Calculated properties

LAK gives Al$_{2}$Ti [Cmmm] (with lattice parameters ordered a < b) (remark: not checked against measurements) a resistivity–mean free path product for transport along a, constant-λ approximation of 14.7 ×10⁻¹⁶ Ω m², a (ρ₀λ)_b, constant mean free path of 19.8 ×10⁻¹⁶ Ω m², a (ρ₀λ)_c, constant mean free path of 24.3 ×10⁻¹⁶ Ω m² and a direction-averaged ρ₀λ product (constant mean free path approximation) of 18.8 ×10⁻¹⁶ Ω m².